{"compound": "amorphous InGaZnO4 of low density (5.24 g/cm³)", "system": "O atom (bonded to 1 In and 2 Zn; 3.17 Å from the defect) at interstitial H (charge +1; as a hydroxyl; nearest metals Zn at 2.4 Å, In at 2.6 Å, Zn at 2.6 Å, Zn at 2.8 Å and In at 2.9 Å)", "method": "r2SCAN meta-GGA", "remark": "not checked against measurements; a learned potential made the glass; without the cell's charged background, about 0.2 eV higher per unit of positive charge; with the core hole its sign may differ", "initial-state ΔBE(O 1s) vs. the O mean in the defect-free film [eV]": -0.49, "change in the atom's initial-state O 1s binding energy on introducing the defect [eV]": 0.10}